Calculated properties

## stannite Cu₂HgGeS₄ [I4̄2m]
HSE results
calculated bandgap energy: 1.18 eV
experiment: Cu2HgGeS4 (high-temperature orthorhombic, Pmn21): band gap = 1.6 eV